Computed values

Crystal & Space group & Functional & Remark & Enthalpy of mixing ΔH$_{mix}$ from the Fm-3m end members ErAu$_{2}$Sn and ErRu$_{2}$Sn [meV/atom] \\
\hline
Au$_{3}$Er$_{2}$RuSn$_{2}$ & P-4m2 & DFT-r2SCAN & doubtful: the cell and its end members may not have kept one structure & 100.7 \\